Task: estimate the optB88-vdW result for S1 Sc4 Se1 Te4 [No. 8].
Answer: hole mass (harmonic mean over directions) 0.288 m_e

Task: estimate the DFT (PBEsol) result for Bi2 O3 [No. 159] (-3.6% (0001) biaxial strain, out-of-plane dimension fixed).
Answer: energy relative to the unstrained cell 21.40 meV/atom and mean in-plane stress, positive in tension -6.960 GPa

Q: What does vdW-DF-cx give for C5H10CdN4O4S2 [No. 19] (under 6 GPa pressure)?
A: The mean electron mass is 3.20 electron masses.

Q: What does DFT-LDA give for Hf1 Ir2 Sc1 [No. 123]?
A: The density of states within about 0.4 eV of the Fermi level is 0.708 states/eV per atom.